Calculated properties

r2SCAN shifted to the HSE06 gap gives Na3Er3TeS8 in R-3m (remark: 4f levels left out) a calculated onset–gap separation (E_onset − E_gap) of 0.24 eV, a lowest photon energy with direct absorption coefficient α_dir ≥ 10 μm⁻¹ of 2.75 eV, a direct absorption coefficient at 589 nm of 0.00 per μm and a photovoltaic efficiency limit of a 0.5 μm film from direct optical transitions of 8.5 %. r2SCAN+rVV10 gives La4Bi2N in P21/m a plasma energy of 1.45 eV, an rms electron group velocity at EF of 2.12 ×10⁵ m/s, a ρ0 × λ of 53.6 ×10⁻¹⁶ Ω m², a ħω_p,min of 0.89 eV, a maximum plasma energy ħω_p of 2.11 eV and a product of resistivity and electron mean free path along the most favourable axis of 26.9 ×10⁻¹⁶ Ω m². r2SCAN+rVV10 predicts that C10H6O4 in P21/c has an E_f of -0.23 eV atom⁻¹. r2SCAN+rVV10 shifted to the HSE06 gap gives K2SiP2 in Ibam a calculated onset–gap separation (E_onset − E_gap) of 0.60 eV, a lowest photon energy with direct absorption coefficient α_dir ≥ 10 μm⁻¹ of 3.06 eV, a direct absorption coefficient at 589 nm of 0.00 per μm and a photovoltaic efficiency limit of a 0.5 μm film from direct optical transitions of 7.7 %. DFT (r2SCAN) predicts that monoclinic Cr2Rh6Pt in C2/m has a plasma energy of 3.14 eV, an rms electron group velocity at EF of 2.25 ×10⁵ m/s, a ρ0 × λ of 12.4 ×10⁻¹⁶ Ω m², a ħω_p,min of 2.83 eV, a maximum plasma energy ħω_p of 3.37 eV and a product of resistivity and electron mean free path along the most favourable axis of 10.7 ×10⁻¹⁶ Ω m². DFT (r2SCAN) predicts that Ba2MgZn3Ga4 in P-4m2 has an E_f of -0.36 eV atom⁻¹. DFT (r2SCAN) gives hexagonal Ti4GaCN2 in P63/mmc (remark: metallic, and in good metals electrons carry most of the heat) a ratio of bulk to shear moduli (K/G) of 1.38, a vl of 8.63 km s⁻¹, a S-wave velocity VS of 5.24 km s⁻¹, a Debye sound velocity vD of 5.79 km s⁻¹, a ΘD of 766 K and a minimum lattice thermal conductivity of 2.1 W/m-K. DFT (r2SCAN) gives orthorhombic CuTiTaS4 in Imma an E_f of -1.18 eV atom⁻¹. r2SCAN+U predicts that monoclinic Li4CoTiO6 in C2 has a main component Vzz of the EFG tensor at Co of 14.8 ×10²¹ V/m², an EFG asymmetry (Co) of 0.16, a Co NQCC (absolute value) of 150 MHz, a highest NQR transition frequency for Co of 32.1 MHz, a main component Vzz of the EFG tensor at Ti of 1.61 ×10²¹ V/m² and an EFG asymmetry (Ti) of 0.06. r2SCAN+rVV10 gives rhombohedral CsK2Ag3Bi2 in R-3m a K NQCC (absolute value) of 2.58 MHz, a highest NQR transition frequency for K of 1.29 MHz, a main component Vzz of the EFG tensor at Ag of -16.5 ×10²¹ V/m², an EFG asymmetry (Ag) of 0.13, a main component Vzz of the EFG tensor at Bi of 22.1 ×10²¹ V/m² and an EFG asymmetry (Bi) of 0.00. DFT (r2SCAN) predicts that rhombohedral Rb2LiPbF6 in R-3m has an energy offset between the first and second valence bands of 1.66 eV. DFT (r2SCAN) predicts that PbUO4 in Pbcm has a volume per atom of 15.3 Å3/atom. DFT (r2SCAN) gives cubic ScNbW4 in F-43m a shortest W–W distance of 2.66 Å, a NN Nb–W separation of 3.12 Å and a NN Sc–W separation of 3.12 Å. DFT (r2SCAN) predicts that hexagonal HfFe3Ge2 in P63/mmc has an average Bader charge of Hf of 1.59 e, an average Bader charge of Fe of 0.04 e and an average Bader charge of Ge of -0.86 e. hybrid DFT (HSE06) predicts that CaCu2O3 in Cmmm has a calculated Eg^dir of 3.57 eV. DFT (r2SCAN) predicts that tetragonal Ca5Cu2Au in I4/mcm has a DOS at the Fermi level of 0.55 per eV per atom. DFT (r2SCAN) gives MgCuAl in Fmmm a wavelength of the dip in R(λ) of 660 nm and a reflectivity at the dip of 70 %. hybrid DFT (HSE06) predicts that triclinic CaCr4(PO4)4 in P1 has a calculated band gap of 2.19 eV. r2SCAN+U predicts that Li8Mn2Pa2O11 in P1 has an electron effective mass at 16° from the normal to the bc plane of 2.6 m₀, a me* at 14° from b of 4.7 m₀ and an effective mass of electrons at an angle of 9° to the normal of the ab plane of 16 m₀. hybrid DFT (HSE06) gives HoYAg2Te4 in Cmm2 (remark: 4f levels left out) a calculated Eg^dir of 1.48 eV, a calculated band-gap energy (incl. SOC) of 1.38 eV and a calculated direct gap Eg,dir with spin-orbit coupling included of 1.43 eV. DFT (r2SCAN) gives orthorhombic EuPdIn in Pnma a bulk elastic modulus of 67 GPa. DFT (r2SCAN) gives SrGeP2 in C2/c an average Bader charge of Sr of 1.48 e, an average Bader charge of Ge of 0.73 e and an average Bader charge of P of -1.10 e. DFT (r2SCAN) predicts that tetragonal Y2PdZn7 in P-4m2 has an unscreened Drude plasma frequency ħω_p of 5.56 eV, a minimum principal-axis bare plasma energy ħω_p,min of 4.63 eV, an energy of the lowest plasmon mode of 13.00 eV, a Q_LSP (−ε′/ε″) at 633 nm of 1.5, a solar energy absorption of an opaque layer of 28 % and a visible transmittance T_vis at a film thickness of 10 nm of 47 %. r2SCAN shifted to the HSE06 gap with spin–orbit coupling gives tetragonal BaAcNpN4 in I4mm an ordinary refractive index at 589 nm of 3.24 and a c-axis refractive index at 589 nm of 3.04.